First-principles data

Within r2SCAN, S at the grain boundary of a Σ7 (321)[-111] symmetric tilt bicrystal of fcc Cu (replacing Cu, 4.18 solute atoms per nm²) is found to have a nearest-neighbor S-Cu distance (shortest) of 2.31 Å, a q_Bader(S solute) of -0.81 e and an extra boundary-normal displacement of the grains compared with the clean boundary (positive = expansion) of 0.03 Å.